Simulation summary

| Compound | Space group | System | Theory | Remark | Result |
|---|---|---|---|---|---|
| MoFe3Al6Si2 | P4/mmm | - | r2SCAN | - | energy of formation -0.3 eV/atom |
| CoBO3 | R-3c | - | r2SCAN | - | density 5.01 g/cm³; energy above competing phases 42 meV/atom; cohesive energy 5.78 eV/atom |
| Cr2NbO6 | P6_3/mcm | - | r2SCAN+U | - | largest atomic moment 1.97 μB; magnetisation 0.00 T; lead of parallel spins over the best other order -130 meV per magnetic atom |
| Ba4Hf3Ta8O23 | P-3m1 | - | r2SCAN | - | bulk modulus 195 GPa |
| ordered Mg0.5Zn2.5Ir | I4mm | - | HSE06 | - | calculated band gap 0.0 eV |
| Li4BaTe3 | R-3m | - | derived from the RPA on formation and cohesion (on r2SCAN's orbitals) | - | heat of formation per weight by the RPA 2.000 kJ/g |
| NiFe2O4 | Imma | (120) face | r2SCAN | - | ionization energy 5.1 eV |
| NdZr3Ta2 | P2_1/c | - | r2SCAN | 4f moments left out | net moment 0.0 μB/atom |
| Fe3Co2 | R-3m | - | r2SCAN | - | net moment 2.4 μB/atom |
| breithauptite (NiSb) | P63/mmc | (10-12) surface, no spin | r2SCAN | - | surface energy 1.0 J/m2 |
| Ir2B | Pmmn | treated as non-magnetic | r2SCAN+rVV10 | - | volume 12 Å³/atom |
| Bi2CuCoO6 | P-1 | - | r2SCAN+U+rVV10 | the magnetic order is undecided | largest atomic moment 2.54 μB; magnetisation 0.00 T; lead of parallel spins over the best other order -60 meV per magnetic atom |
| Mn4Si3 | Cmcm | - | r2SCAN | the magnetic order is undecided | largest atomic moment 3.28 μB; magnetisation 0.17 T; size of the spin polarisation at Fermi level 49 % |
| Cs2NiF6 | Fm-3m | - | HSE06 | - | calculated least direct gap 4.85 eV; density 3.95 g/cm³ |
| Bi2PdHfSe6 | P-1 | - | r2SCAN+rVV10 | - | calculated band gap 0.0 eV |
| Mn6SiB2 | P-6 | - | r2SCAN | - | net moment 0.7 μB/atom |